First-principles data

Compound; Space group; Case; Functional; EA [eV]
AuCuRb₂Cl₆ (100); I4/mmm, No. 139; 14.0 Å thick; DFT-LDA; 5.30